First-principles data

With DFT-r2SCAN, we obtain for an O atom (bonded to 1 Ga and 3 Zn; 3.74 Å from the defect) at interstitial H (charge +1; as a hydroxyl; nearest metals Ga at 2.3 Å, Zn at 2.5 Å, In at 2.6 Å, In at 2.9 Å and Ga at 2.9 Å) in amorphous multicomponent oxide with In, Ga and Zn cations in a mole ratio of 1:3:6 (remark: not checked against measurements; a learned potential made the glass; without the cell's charged background, about 0.2 eV higher per unit of positive charge; with the core hole its sign may differ) a ΔEB(O 1s, initial state) with respect to the pristine-film O average of 0.13 eV and an initial-state O 1s core-level shift (CLS) from the same atom's binding energy in the pristine structure of -0.10 eV.
With DFT-r2SCAN, we obtain for an O atom (bonded to 2 In and 1 Ga; 2.35 Å from the defect) at interstitial H (charge -1; as a hydroxyl; nearest metals In at 2.6 Å, In at 2.6 Å, Ga at 2.7 Å, Zn at 2.8 Å and In at 3.1 Å) in amorphous multicomponent oxide with In, Ga and Zn cations in a mole ratio of 3:1:2 (remark: not checked against measurements; a learned potential made the glass; it may ionize in a larger cell; metals trap two of the electrons, and in HSE06 such forms are almost never as stable as charge +1; without the cell's charged background, about 0.2 eV higher per unit of positive charge; with the core hole its sign may differ) a ΔEB(O 1s, initial state) with respect to the pristine-film O average of 0.26 eV and an initial-state O 1s core-level shift (CLS) from the same atom's binding energy in the pristine structure of -0.07 eV.